We ran rev-vdW-DF2 on Ir3 adsorbed on single-layer 1T-PtSe2 (unreacted with the surface) (remark: the same calculation in r2SCAN+rVV10 missed its lab check; rests on an intact structure that is metastable against reacting with the surface; the flat form isn't level) and found that its energy of the heaped or upright form less the flat-lying form is -0.09 eV. We ran r2SCAN ΔSCF on r2SCAN+rVV10 geometries on an F atom (bonded to Hf of the surface) of reacted ClF3 (split into ClF (with no bond to the surface) and 2 × F (on Hf)) on HfO2 (amorphous, 6.7 surface OH per nm²) (coverage 0.84 per nm²) (remark: not checked against measurements; one small patch, and a learned potential made the glass; other products may be lower) and found that its F 1s core-level shift vs. the mean of the non-equivalent Cl-bonded F sites in gaseous ClF3 is -4.94 eV, its initial-state part of the F 1s shift (relative to F bonded to Cl in gaseous ClF3, the mean over its unlike such atoms) is -3.44 eV and its final-state (screening) part of the F 1s shift (relative to F bonded to Cl in gaseous ClF3, the mean over its unlike such atoms) is -1.50 eV. We ran LAK on CoPdP (P4/nmm) (r2SCAN structure) and found that its average carrier speed at the Fermi level is 4.23 ×10⁵ m/s. When the heterophase boundary joining fcc Cu(111) to B20-structured CoSi(001) (listed from the bottom up, matched at 14:4 surface cells, strained by up to 0.5%, each crystal's close-packed rows turned from the last one's by 8°) is calculated with RPBE (remark: the same calculation in r2SCAN missed its lab check; an idealized interface), the W_ad (CoSi on Cu) is 2.08 J m-2. We ran r2SCAN+rVV10 on the rutile phase of TiO2 ((110) film at 0% biaxial strain, space group P42/mnm, the ideal rutile cell's axes a ≤ b) (remark: not checked against measurements) and found that its lattice parameter along the a axis is 4.584 angstrom, its lattice parameter b is 4.584 angstrom, its unit-cell edge length c is 2.951 angstrom and its formula unit volume V_fu is 31.00 Å³. When CF2/Si(110):H, with each top-layer Si bonded to a single H (coverage 0.80 per nm², reacted: CHF2 (with H from the surface, on Si)) is calculated with ωB97M-V//r2SCAN+rVV10 (remark: not checked against measurements; other products may be lower), the reactive chemisorption energy, gas-phase reference (negative = exothermic) is -2.47 eV. When the isolated neutral Mg–Mo diatomic system (lowest electronic state found, relative to the separate atoms) is calculated with scalar-relativistic ωB97M-V (remark: not checked against measurements), the two-body interaction energy at 1.1 Å separation is 65.55 eV, the two-body interaction energy at 1.2 Å separation is 43.35 eV, the two-body interaction energy at 1.3 Å separation is 28.89 eV, the two-body interaction energy at 1.4 Å separation is 19.68 eV, the two-body interaction energy at 1.5 Å separation is 13.83 eV and the two-body interaction energy at 1.6 Å separation is 10.08 eV. When atomic Cl adsorbed on bare CoSi2(111), ending in a Si-Co-Si trilayer (coverage 0.91 per nm²) is calculated with rev-vdW-DF2, the shortest Cl(adsorbate)-Si(surface) bond length is 2.20 angstrom. We ran rev-vdW-DF2 with HSE06 band edges on aluminum substituting for germanium in zinc-blende Ge0.5Si0.5 (F-43m, #216) (with the pure elements as reservoirs) (remark: not checked against measurements) and found that its defect formation energy with E_F halfway between the VBM and CBM is 0.40 eV and its thermodynamically stable charge state at E_F = E_VBM + E_g/2 is -1 e. We ran r2SCAN on r2SCAN+rVV10 geometries on V_Al–O_N at the 180° (11-20) DW in w-AlN (the armchair inversion boundary, charge -2, defect at (0.333, 0.667, 0) and (-0.333, 0.333, 0) of the non-polar parent's cell, one defect per 107 Å² of wall, wall moving held flat) (remark: not checked against measurements) and found that its domain-wall motion barrier without the defect, for the same wall area is 2.048 eV. When cleavage of the LuBr2–Br bond in gas-phase LuBr3 is calculated with CCSD(T)//ωB97X-D3(BJ) (remark: not checked against measurements), the D_0 is 4.51 eV. When an O atom (bonded to 3 In; 3.44 Å from the defect) at interstitial H (charge +1; as a hydroxyl; nearest metals In at 2.5 Å, Zn at 2.7 Å, In at 2.8 Å, Ga at 2.9 Å and In at 3.1 Å) in amorphous phase of In-Ga-Zn-O with 2:1:2 cation stoichiometry is calculated with r²SCAN (remark: such values missed their lab check; a learned potential made the glass), the oxygen-17 quadrupolar coupling C_Q is 4.11 MHz and the EFG tensor asymmetry is 0.76.